First-principles data

Crystal & Space group & System & Functional & Remark & Result \\
\hline
RbNiO₆I & P312 & at 1.5 GPa & PBEsol & - & cell volume per atom 14.8 A^3/atom \\
NiB₂O₄ & C2/c & spins up-up-down-down & PBEsol & - & ⟨d_NN⟩ 1.546 Å \\
Au₃TaS₃Te & R3m & - & PBEsol & - & calculated density 7.956 g cm⁻³; ⟨d_NN⟩ 2.431 Å; lattice constant a 8.581 Å; lattice parameter c 9.777 Å; average distance from the Au site to its 6 nearest neighbors 2.682 Å \\
V₄Fe₂NiPtSn₄ & I4̄ & - & PBEsol & - & harmonic average of the effective mass of holes over crystal directions 1.275 m_0; G_H 48.87 GPa; VRH-averaged elastic modulus E 133.2 GPa; elastic stiffness constant C11 252.7 GPa; elastic stiffness constant C12 118.1 GPa \\
ZnHf4In5 & P4/mmm & - & PBEsol & doubtful: the cell is unstable against strain in DFT & elastic stiffness constant C11 163.3 GPa; elastic stiffness constant C12 48.44 GPa; elastic stiffness constant C13 82.75 GPa; elastic stiffness constant C33 115.4 GPa; elastic stiffness constant C44 -20.81 GPa \\
ordered Cd₀.₂₅Hg₀.₇₅S & P4̄3m & on the lattice of MgHg3S4 & HSE06 & - & elastic stiffness constant C44 25.46 GPa; Poisson's ratio from the Hill-averaged bulk and shear moduli 0.386; speed of sound (longitudinal, polycrystalline) 3.603 km/s; polycrystalline shear wave velocity 1.551 km/s; elastic Debye temperature θ_D 178.2 K \\
SrPdZnAs₂ & I4̄m2 & - & PET-MAD-S 1.6 (machine-learned potential) & - & G_H 20.07 GPa; VRH-averaged elastic modulus E 54.80 GPa; elastic stiffness constant C11 119.7 GPa; elastic stiffness constant C12 40.15 GPa; elastic stiffness constant C13 54.17 GPa; elastic stiffness constant C33 80.02 GPa \\
PdCu₅P & P4/mmm & - & r2SCAN & - & DOS within ~0.2 eV of E_F 0.386 states/eV per atom \\
Y₄PtAl₃ & Pmm2 & - & MACE-MPA-0 (machine-learned potential) & - & G_H 25.56 GPa; VRH-averaged elastic modulus E 66.83 GPa; Poisson's ratio from the Hill-averaged bulk and shear moduli 0.307; speed of sound (longitudinal, polycrystalline) 4.120 km/s; polycrystalline shear wave velocity 2.172 km/s; elastic Debye temperature θ_D 249.9 K \\
CrGa₂Sb₂ & Ibam & - & PBEsol & - & total magnetic moment per atom 0.39 μ_B/atom \\
XeC2O4F2 & C2/m & at 1.5 GPa & rVV10 & - & cell volume per atom 15.3 A^3/atom \\
C₁₀H₁₀Cl₂HgN₆O₂ & P1̄ & - & DD-RSH-CAM & - & calculated energy gap 5.66 eV \\
δ-WN & P6̄m2 & +4.5% shear strain between [0001] and [1-100] & WC & - & DOS within ~0.2 eV of E_F 0.524 states/eV per atom; ⟨v_F⟩ 6.759 10⁵ m/s \\
Mg3ZnSe2Te2 & R3m & - & HSE06 & - & calculated energy gap 2.25 eV \\
BaSb & C2/m & - & SCAN+rVV10 & - & DOS within ~0.2 eV of E_F 0.160 states/eV per atom; ⟨v_F⟩ 2.585 10⁵ m/s; relative energy E_rel (reference: P6̄2m structure) 43.68 meV per atom \\
MgHg₂ZnTe₄ & R3m & R3m order with 30% unlike pairs & PET-MAD-S 1.6+D3(BJ) (machine-learned potential) & - & cell volume per atom 32.6 A^3/atom \\
WMo₂ReS₈ & - & freestanding sheet, +1% uniaxial strain along a shortest lattice vector & GFN1-xTB (tight binding) & - & DOS within ~0.2 eV of E_F 0.315 states/eV per atom; E(ε) − E(0) 0.625 meV per atom; 2D uniaxial stress σ (positive in tension) 0.781 N/m \\
InGa₄Al₂As₇ & R3m & - & r2SCAN & - & heat of formation -0.48 eV/atom \\
Hf3B2N & P-3m1 & +1.2% uniaxial strain along [0001] & r²SCAN+SOC & - & DOS within ~0.2 eV of E_F 0.280 states/eV per atom \\
Mg₃PtPd₈ & R3̄m & - & PBEsol+DMFT & - & largest lasting magnetic moment of any d shell in the paramagnetic regime 0.055 μB; instantaneous d-shell moment (maximum over sites) 0.650 μB; m*/m_band 1.062 \\
V₄W₃ & I4/mmm & +2.4% shear strain between [110] and [001] & PET-OMat-S (machine-learned potential) & - & E(ε) − E(0) 1.027 meV per atom; shearing stress 0.933 GPa \\
Co₂₁Ga₂B₆ & Fm3̄m & at 8 GPa & PBEsol+DMFT & - & largest lasting magnetic moment of any d shell in the paramagnetic regime 0.545 μB; instantaneous d-shell moment (maximum over sites) 1.589 μB; m*/m_band 1.706 \\
AgCuBi & I4/mmm & - & PBEsol & - & DOS within ~0.2 eV of E_F 0.420 states/eV per atom \\
Nb3Co2NiSi3 & P3m1 & +2% uniaxial strain along [0001], other dimensions held & r2SCAN & - & DOS within ~0.2 eV of E_F 0.338 states/eV per atom; E(ε) − E(0) 4.505 meV per atom; longitudinal stress in uniaxial tension (+) or compression (−) 5.145 GPa \\
Fe₅GaPb₂ & I4/mmm & - & PBEsol & - & total magnetic moment per atom 1.47 μ_B/atom \\
SrTiF6 & Fm-3m & - & r2SCAN & - & heat of formation -3.93 eV/atom \\
Rb₂CuAuCl₂Br₄ & I4/mmm & - & r2SCAN & - & calculated lowest direct bandgap 0.488 eV \\
Cd₃SbI₃ & Pm3̄m & - & PBEsol & without LO-TO splitting & highest optical phonon frequency at Γ 119 cm^-1 \\
Ta₃W₂Mo₃ & Pmmm & +2% biaxial strain in the (001) plane & revTPSS & - & reflectance at 589 nm 55.04 %; refractive index at 193 nm 1.045; imaginary refractive index (193 nm) 3.074 \\
Pb₂Zn₅S₅Se₂ & R3m & - & PBEsol & - & heat of formation -0.58 eV/atom \\
Fe5Pt3 & P4/mmm & - & SevenNet-l3i5 (machine-learned potential) & - & heat of formation -0.21 eV/atom \\
La6As2SbBi3 & C2/m & -2% biaxial strain in the (010) plane & r2SCAN & - & lattice constant a 19.60 Å; b-axis lattice constant 4.645 Å; lattice parameter c 9.011 Å; calculated density 7.210 g cm⁻³; ⟨d_NN⟩ 3.133 Å; shortest Bi nearest-neighbour distance 3.208 Å \\